First-principles data

1. (001)-oriented monoclinic zirconium dioxide surface, film thickness 5.3 Å: DFT (r2SCAN) (remark: doubtful: the cells may differ in a second way, such as a distortion that only some of them made, so their differences needn't come from the stated change) IP 7.39 eV
2. (11-20)-oriented Al1 In4 P5 surface (#160), film thickness 6.2 Å: DFT-PBE IP 5.34 eV